Simulation summary

tetragonal P42/nmc ZrO₂ with C occupying 1.56% of anion sites and compensating V_O on 1.56% of O sites, Zr₃₂CO₆₂ supercell, zero stress | HSE06 on r2SCAN+rVV10 geometries (remark: the same calculation in r2SCAN+rVV10 missed its lab check) | energy relative to the polar orthorhombic Pca2_1 phase 9.4 meV per formula unit
4H-SiC (P63mc), B on Si's site next to Mg on Si's site, 4H polytype, charge -2, spin 1/2, on the quasi-cubic site of Si and the quasi-cubic site of Si, about C1 symmetry, nucleus: Si with 4 C at 1.87 to 1.90 Å, 4.36 Å from the atom with the most spin | DD-PBE0 on HSE06 geometries | net spin within the atom's Voronoi cell 0.013 electrons
amorphous phase of In-Ga-Zn-O with 10:1:1 cation stoichiometry, O atom (bonded to 4 In at 2.09 to 2.30 Å) (the higher in coupling of 2 such), defect-free, melt-quenched sample 6 | LAK on r2SCAN geometries (remark: such values missed their lab check; a learned potential made the glass) | electric quadrupole coupling constant C_Q of the O-17 nucleus 2.75 MHz
the reaction RuF5* + H* → RuF4* + HF* on Ru(0001) precovered with 11.8 H per nm², 1.02 nm² cell | harmonic transition-state theory on RPBE//rev-vdW-DF2 (remark: only an estimate, as no saddle converged; may be too fast, as any rise to the separated fragments isn't counted) | lg(k_f/s⁻¹) at 200 °C, site-normalised, unit coverages -4.5 | lg(k_f/s⁻¹) at 300 °C, site-normalised, unit coverages -1.3 | lg(k_f/s⁻¹) at 400 °C, site-normalised, unit coverages 0.9
clean bixbyite In₂O₃(111) surface, intact adsorbed HfCp(NMe2)3, at a coverage of 0.56/nm² | r2SCAN on r2SCAN+rVV10 geometries (remark: at best metastable, as a reacted form is lower) | adsorbate-induced vacuum level shift relative to the adsorbate-free surface -0.71 eV
GeO₂/Ge(001) stack, interstitial H (charge +1; 3.8 Å into the amorphous GeO2 from the interface; nearest its centre are H at 0.0 Å, O at 1.0 Å and O at 1.8 Å) in a stack | PBEsol on HSE06 geometries (remark: atoms' shifts narrowly missed their lab check; one small model of the interface) | initial-state O 1s XPS shift produced by the defect at a single atomic site 1.0 Å from its center 2.47 eV | initial-state O 1s XPS shift produced by the defect at a single atomic site 1.8 Å from its center 0.81 eV | initial-state Ge 2p XPS shift produced by the defect at a single atomic site 2.4 Å from its center 1.18 eV | initial-state O 1s XPS shift produced by the defect at a single atomic site 2.4 Å from its center 0.65 eV | initial-state Ge 2p XPS shift produced by the defect at a single atomic site 2.5 Å from its center 0.55 eV | initial-state Ge 2p XPS shift produced by the defect at a single atomic site 2.6 Å from its center 1.23 eV
MoOCl₄* → MoCl₄* + O* on Cl-precovered, Si-terminated Mo₃Si(110) (7.4 Cl/nm²), surface cell area 1.35 nm² | RPBE//rev-vdW-DF2 (remark: the layer rearranges into a higher form than its reference, and a lower one may exist; any barrier to entering the layer is left out) | E_TS relative to the gas-phase reactant 3.24 eV
reaction Sc(CH3C(O)CHC(CH2)O)* → Sc* + CH3C(O)CHC(CH2)O* on Sc/Si-terminated ScSi(010) (axes c < a < b) | rev-vdW-DF2 (remark: this method missed its lab check; the saddle has no imaginary mode on a rigid slab) | intrinsic activation energy of the surface step, from the adsorbed reactant 1.90 eV